Simulation summary

[r²SCAN+rVV10] AlGaZnTe2Se2 (C2, #5): n(Te 5s) per atom summed over filled states = 1.7, DOS-weighted average of E − E_VBM over occupied Te 5s states = -10.86 eV, n(Te 5p) per atom summed over filled states = 4.5, DOS-weighted average of E − E_VBM over occupied Te 5p states = -2.30 eV, n(Se 4p) per atom summed over filled states = 4.7, DOS-weighted average of E − E_VBM over occupied Se 4p states = -2.85 eV
[DFT (r2SCAN)] Ta6Mo5Si (Immm): n(Ta 5d) per atom summed over filled states = 3.9, Ta 5d-band center vs. E_F (occupied states) = -2.30 eV, n(Mo 4d) per atom summed over filled states = 5.3, Mo 4d-band center vs. E_F (occupied states) = -2.16 eV, n(Si 3p) per atom summed over filled states = 2.9, Si 3p-band center vs. E_F (occupied states) = -3.94 eV